Formula, Space group, Functional, S1 exciton binding energy (BSE) [eV], Energy offset ΔE of the lowest optically bright exciton from the lowest singlet state [meV], Energy spacing from the lowest singlet exciton (S1) to the first nondark one [meV], Total oscillator strength per unit volume of the lowest-energy bright exciton [per nm³], First bright exciton's oscillator strength in its most strongly absorbed polarisation [per nm³], Exciton singlet–triplet splitting [meV]
PbZrO4, P2/c, the Bethe-Salpeter equation (on r2SCAN's bands), 0.332, 65, 0.000, 0.36, 1.1, 113.5